DFT results

trigonal VAsBr (space group P3m1, no. 156), uniaxially strained by +1% along [1-100] by optB88-vdW -> D(E) averaged from about 0.2 eV below to about 0.2 eV above E_F 0.710 states/eV per atom, avg. Fermi velocity v_F 1.953 10⁵ m/s, spin polarization near the Fermi level 32.84 %, highest spin moment of any atom 0.784 μ_B
cubic La2FeAlO6 (lanthanum iron aluminum oxide) (space group Fm-3m, no. 225) by DFT (PBEsol) -> D(E) averaged from about 0.2 eV below to about 0.2 eV above E_F 0.448 states/eV per atom, spin polarization near the Fermi level -99.99 %, highest spin moment of any atom 0.875 μ_B
rhombohedral GaVCGe (space group R3m, no. 160) by DFT (PBEsol) -> D(E) averaged from about 0.2 eV below to about 0.2 eV above E_F 0.721 states/eV per atom, avg. Fermi velocity v_F 2.731 10⁵ m/s, spin polarization near the Fermi level 22.20 %, highest spin moment of any atom 0.309 μ_B
tetragonal intermetallic RuCoAl2 (space group I4/mmm, no. 139) by DFT (PBEsol) -> D(E) averaged from about 0.2 eV below to about 0.2 eV above E_F 0.513 states/eV per atom
orthorhombic intermetallic Co2NiAl (space group Pmmm, no. 47) by DFT-LDA -> D(E) averaged from about 0.2 eV below to about 0.2 eV above E_F 1.296 states/eV per atom, avg. Fermi velocity v_F 1.988 10⁵ m/s, spin polarization near the Fermi level -60.63 %, highest spin moment of any atom 0.947 μ_B
LiMg2 (space group P63/mmc), +2% uniaxial strain along [0001] by PW91 (remark: doubtful) -> D(E) averaged from about 0.2 eV below to about 0.2 eV above E_F 0.386 states/eV per atom
tetragonal intermetallic Fe2Co2Pd (space group I4mm, no. 107) by rSCAN -> D(E) averaged from about 0.2 eV below to about 0.2 eV above E_F 0.464 states/eV per atom, spin polarization near the Fermi level -50.97 %, highest spin moment of any atom 3.043 μ_B
tetragonal intermetallic MnFeCo3Ni3 (space group P4mm, no. 99) by r2SCAN meta-GGA -> D(E) averaged from about 0.2 eV below to about 0.2 eV above E_F 0.645 states/eV per atom, spin polarization near the Fermi level -54.57 %, highest spin moment of any atom 3.339 μ_B
monoclinic Hf2Ni2GeSi3 (space group Pm, no. 6), uniaxially strained by -1% along [100] by DFT (PBE) -> D(E) averaged from about 0.2 eV below to about 0.2 eV above E_F 0.429 states/eV per atom, elastic strain energy 0.646 meV/atom, uniaxial normal stress (compression negative) -1.510 GPa
orthorhombic NiGe by DFT (PBE) -> D(E) averaged from about 0.2 eV below to about 0.2 eV above E_F 0.314 states/eV per atom
cubic NbC (niobium carbide) (space group Fm-3m, no. 225), lattice parameters set to HfC values by DFT (PBE) -> D(E) averaged from about 0.2 eV below to about 0.2 eV above E_F 0.416 states/eV per atom, avg. Fermi velocity v_F 7.390 10⁵ m/s
TiN (titanium nitride), -0.75% isotropic strain within the (110) plane by RPBE -> D(E) averaged from about 0.2 eV below to about 0.2 eV above E_F 0.419 states/eV per atom, avg. Fermi velocity v_F 7.084 10⁵ m/s
fluorite-type CoSi2 (space group Fm-3m), +1.5% biaxial strain in the (001) plane by DFT (PBEsol) -> D(E) averaged from about 0.2 eV below to about 0.2 eV above E_F 0.345 states/eV per atom, avg. Fermi velocity v_F 7.368 10⁵ m/s, elastic strain energy 3.812 meV/atom
tetragonal WTiO4 (tungsten titanium oxide) (space group I-4m2, no. 119) by PBEsol+U -> D(E) averaged from about 0.2 eV below to about 0.2 eV above E_F 0.295 states/eV per atom
rhombohedral Pb3Si5 (lead silicide) (space group R3m, no. 160) by r2SCAN meta-GGA -> D(E) averaged from about 0.2 eV below to about 0.2 eV above E_F 0.074 states/eV per atom
tetragonal LaB2 (lanthanum boride) (space group I4/mmm, no. 139) by DFT (PBEsol) -> D(E) averaged from about 0.2 eV below to about 0.2 eV above E_F 0.530 states/eV per atom, avg. Fermi velocity v_F 5.583 10⁵ m/s